DFT results

Q: What does r2SCAN+rVV10 give for a GeSO₆Se(100) slab (P2₁3, #198)?
A: The specific surface energy is 0.93 J/m².

Q: What does r2SCAN+U give for an ordered Ba₀.₅Sr₀.₅Ni₂V₂O₈(100) slab (I-4c2, #120) (remark: may be polar)?
A: The specific surface energy is 1.15 J/m².

Q: What does r2SCAN give for a MoPt2-type Pt₂V(110) slab (Immm, #71)?
A: The specific surface energy is 2.06 J/m².

Q: What does r2SCAN+rVV10 give for a (100)-oriented surface of calcium tin selenide (Ca₃SnSe₄) (Pm-3m, #221)?
A: The specific surface energy is 0.50 J/m².

Q: What does r2SCAN+U+rVV10 give for the (111) surface of Fe2O(NO3)4 (Fdd2) (remark: may be polar)?
A: The specific surface energy is 0.24 J/m².

Q: What does r2SCAN give for a (101)-oriented surface of magnesium rhodium phosphide (MgRhP) (Pnma, #62)?
A: The specific surface energy is 1.09 J/m².

Q: What does r2SCAN give for a (101)-oriented surface of Nb-Mo compound NbMo₇ (P4/mmm, #123)?
A: The specific surface energy is 3.23 J/m².

Task: estimate the r2SCAN result for the (110) surface of Ac2Ni2Ga (Immm) (no spin).
Answer: specific surface energy 0.74 J/m²

Task: estimate the r2SCAN result for the (11-1) surface of Y17MnGa5HfO36 (Cm).
Answer: specific surface energy 1.17 J/m²

Q: What does r2SCAN give for a GaCo₃Ta₃SiAs(120) slab (P2₁2₁2₁, #19) (NSP calculation)?
A: The specific surface energy is 2.57 J/m².

Task: estimate the r2SCAN+rVV10 result for a WTeSe(11-20) slab (R3m, #160).
Answer: specific surface energy 1.18 J/m²

Task: estimate the r2SCAN result for a Zn₂Ge₃O₈(210) slab (Pmn2₁, #31).
Answer: specific surface energy 1.23 J/m²

Q: What does r2SCAN give for a (110)-oriented surface of cesium erbium arsenide (Cs₃ErAs₂) (Ibam, #72)?
A: The specific surface energy is 0.23 J/m².

Task: estimate the r2SCAN+U+rVV10 result for the (100) surface of Cu3O4 (C2/m) (remark: perhaps lowered by a distortion).
Answer: specific surface energy 0.64 J/m²

Task: estimate the r2SCAN result for a (21-31)-oriented surface of hafnium iridium arsenide (HfIrAs) (P-62m, #189).
Answer: specific surface energy 1.17 J/m²

Q: What does r2SCAN+rVV10 give for a Zn₂Ca₃As₂Se₂(0001) slab (R-3m, #166)?
A: The specific surface energy is 0.68 J/m².

Task: estimate the r2SCAN result for an ordered Cd₀.₅Zn₀.₅In₂Se₂S₂(311) slab (F-43m, #216).
Answer: specific surface energy 0.47 J/m²

Q: What does r2SCAN give for a (011)-oriented surface of Mg-Ni-Pt-Zn compound MgNi₂Pt₉Zn₄ (Pmmm, #47)?
A: The specific surface energy is 1.58 J/m².

Q: What does r2SCAN give for a (211)-oriented surface of erbium nickel phosphide (ErNi₄P₂) (P4₂/mnm, #136) (NSP calculation)?
A: The specific surface energy is 1.67 J/m².

Q: What does r2SCAN give for a (010)-oriented surface of Y-Ni-Zn compound YNi₃Zn₉ (C2/m, #12) (NSP calculation)?
A: The specific surface energy is 1.47 J/m².

Task: estimate the r2SCAN+rVV10 result for an InPb₂Te₂Br(010) slab (Immm, #71).
Answer: specific surface energy 0.29 J/m²

Q: What does r2SCAN+rVV10 give for the (0001) surface of Ga2TeSe (P63mc)?
A: The specific surface energy is 0.13 J/m².

Q: What does r2SCAN give for the (221) surface of Hf4Pt4InSb3 (P-43m)?
A: The specific surface energy is 1.17 J/m².

Q: What does r2SCAN give for a (0001)-oriented surface of calcium gold antimonide (CaAuSb) (P6₃mc, #186)?
A: The specific surface energy is 0.75 J/m².

Q: What does r2SCAN give for the (100) surface of Cs4Na2La2H3F9 (Pm-3m)?
A: The specific surface energy is 0.35 J/m².

Q: What does r2SCAN give for a BiSbO₃(110) slab (P2₁/c, #14)?
A: The specific surface energy is 0.18 J/m².

Q: What does r2SCAN give for a (010)-oriented surface of copper platinum oxide (Cu₆PtO₈) (P-1, #2)?
A: The specific surface energy is 1.04 J/m².

Q: What does r2SCAN+rVV10 give for an ordered Cs₀.₂₅Rb₀.₇₅CdCl₃(010) slab (Pm, #6)?
A: The specific surface energy is 0.36 J/m².

Task: estimate the r2SCAN result for a (103)-oriented surface of ZnTiO₃ (zinc metatitanate) (C2/m, #12) (remark: may be polar).
Answer: specific surface energy 0.75 J/m²

Q: What does r2SCAN give for a (100)-oriented surface of Th-Zr-Ag-In compound Th₄ZrAgIn₂ (I4/mcm, #140)?
A: The specific surface energy is 1.24 J/m².

Q: What does optB88-vdW give for a (0001)-oriented surface of bismuth niobium sulfide (BiNb₂S₄) (R-3m, #166)?
A: The specific surface energy is 0.25 J/m².

Q: What does r2SCAN+rVV10 give for the (100) surface of K2TlBiSe3 (P213)?
A: The specific surface energy is 0.33 J/m².